MnTiO4 in #13 / r²SCAN+U / net moment 0.00 μB per atom
Ta7Fe4Si2C7 in I4/mmm / r2SCAN (remark: the magnetic order is undecided) / net moment 0.41 μB per atom
CaCo4As3 in #123 / r2SCAN / net moment 0.00 μB per atom
Li8UP in #63 / r2SCAN (remark: the magnetic order is undecided) / net moment 0.32 μB per atom
AgAsSe2 in Cc / r2SCAN / net moment 0.00 μB per atom
BaZrCl6 in R-3 / PBE / net moment 0.00 μB per atom
NaFe2GeN in #63 / r2SCAN / net moment 0.00 μB per atom
SrRh3Pt2 in #191 / r2SCAN / net moment 0.00 μB per atom
LuSF in #194 / r²SCAN+rVV10 / net moment 0.00 μB per atom
KBa4BiP2 in #63 / r²SCAN+rVV10 / net moment 0.00 μB per atom
GdRu2AlC in #63 / r2SCAN / net moment 0.00 μB per atom
MnPdGa4 in #22 / r2SCAN / net moment 0.00 μB per atom
TiMoSi in #189 / r2SCAN / net moment 0.00 μB per atom
HfTaCo in #70 / PBE / net moment 0.00 μB per atom
CaB2O4 in Ima2 / r2SCAN / net moment 0.00 μB per atom
CsClF4 in #71 / r²SCAN+rVV10 / net moment 0.00 μB per atom